First-principles data

| Crystal | Symmetry | Case | Method | Remark | Surface energy [J/m2] |
|---|---|---|---|---|---|
| lead cadmium sulfide Pb5CdS6 | P-3m1 | (10-10)-oriented surface, film thickness 10.7 Å | MS-PBEl | doubtful: it includes the strain energy of another functional's geometry | 0.3 |